Al(CH3CH(CH2)CH3)3 adsorbed on Al/Sc-terminated Al3Sc(111) precovered with 2.5 (Cp) per nm², 2.03 nm² cell by RPBE//rev-vdW-DF2 (remark: the same calculation in rev-vdW-DF2 missed its lab check on clean surfaces) → adsorption energy (negative if bound) 0.82 eV
α-quartz SiO2(10-10) with 7.6 vicinal silanols per nm² and adsorbed O3, coverage 0.76 per nm², intact by RPBE-D3//r2SCAN+rVV10 (remark: the same calculation in r2SCAN+rVV10 missed its lab check) → adsorption energy (negative if bound) -0.15 eV
ZrCl4 on unterminated Si(111)-(2×2) adatom/rest-atom surface, coverage 0.65 per nm², intact by HSE06-D3//r2SCAN+rVV10 (remark: the same calculation in r2SCAN+rVV10 missed its lab check; partly dissociated, with a bond stretched by over 18%; at best metastable, as a reacted form is lower in r2SCAN+rVV10) → adsorption energy (negative if bound) -1.69 eV
MgCp2 adsorbed on bare β-Ga2O3(010), coverage 0.73 per nm², intact by rev-vdW-DF2//r2SCAN+rVV10 (remark: not checked against measurements; partly dissociated, with a bond stretched by over 18%; the surface is metastable, as it has a lower form; a bond of the surface opens) → adsorption energy (negative if bound) -3.95 eV
SiH3Cl adsorbed on Si-terminated tetragonal MoSi2(112) precovered with 3.6 (Cp) per nm², 1.65 nm² cell by r2SCAN+rVV10//rev-vdW-DF2 (remark: the same calculation in rev-vdW-DF2 missed its lab check on clean surfaces; the search may have missed a lower arrangement of the layer) → adsorption energy (negative if bound) -0.32 eV
Al(CH3)3 on CH3-precovered Rh(211) (7.5 CH3/nm²), 1.07 nm² cell by rev-vdW-DF2 (remark: this method missed its lab check on clean surfaces; an adsorbed state may be short-lived; it may split as it lands) → adsorption energy (negative if bound) -0.47 eV
TDMAZ adsorbed on the bare Pd(111) surface, coverage 0.95 per nm², intact by rev-vdW-DF2 (remark: the same calculation in r2SCAN+rVV10 missed its lab check) → adsorption energy (negative if bound) -3.11 eV
DMAS on bare RuO2(110), coverage 0.85 per nm², intact by vdW-DF2 (remark: the same calculation in r2SCAN+rVV10 missed its lab check; at best metastable, as a reacted form is lower in r2SCAN+rVV10) → adsorption energy (negative if bound) -1.45 eV